DFT results

| compound | symmetry | system | method | remark | result |
|---|---|---|---|---|---|
| Rb4IrO4(0 1 0) surface | C2/m | 9.7 Å film | MACE-MPA-0+D3(BJ) (machine-learned potential) | - | γ_surf 0.73 J/m² |
| In2Al4As3Sb3 | P3m1 | neutral In vacancy (next to 4 As), 48-atom cell | EV93 | doubtful: the moment doesn't fit the electron count, so bands are partly filled on this k-mesh | calculated largest Eg near the Fermi energy 0.595 eV; calculated gap between the highest occupied and lowest unoccupied levels 0.000 eV |
| Sc4FeIn3 | P4/mmm | - | r2SCAN meta-GGA | - | V/N 20.9 Å³ per atom |
| K2B2S7 | P-1 | neutral S vacancy (site 2 of 4), 44-atom cell | r2SCAN meta-GGA | - | mean outward relaxation of the nearest neighbours around the defect -0.493 Å; largest displacement magnitude among host-lattice atoms 1.065 Å |
| Se | Pm-3m | Br substituting for Se, 1 in 32 | HSE06 hybrid DFT | - | substitutional energy 0.34 eV |
| ZrTiWTe6 | P312 | - | vdW-DF3-opt2 | doubtful: the cell and its end members may not have kept one structure | formation energy referenced to the P-31m phases of ZrTi2Te6 and ZrW2Te6 5.361 meV/atom |
| Hf3TiC3N | Amm2 | - | WC | - | calculated energy gap 0.00 eV |
| gamma-ZrH | P4_2/mmc | Hf dopant on a Zr site, 25% Hf | MS2 | - | DOS near EF (about ±0.4 eV) 0.499 states/eV per atom |
| ordered Mg0.5Cd0.5S(11-20) surface | R3m | 6.1 Å film | DFT (PBEsol) | - | electron affinity 3.67 eV |
| Ir2Ni8Zn | C2/m | (100) surface, 12.2 Å film | HISS | - | work function 4.76 eV |
| Ge2SSe | Cm | - | DFT (PBEsol) | - | lattice parameter a 6.651 Å; lattice constant b 3.840 Å; cell length c 25.93 Å |
| CeCuOTe | P4/nmm | (100) surface, 8.1 Å film | DFT (PBEsol) | - | mean distance to the closest neighbouring atom 2.356 Å; film thickness (nucleus to nucleus) 6.176 Å; minimum nearest-neighbour distance 2.160 Å |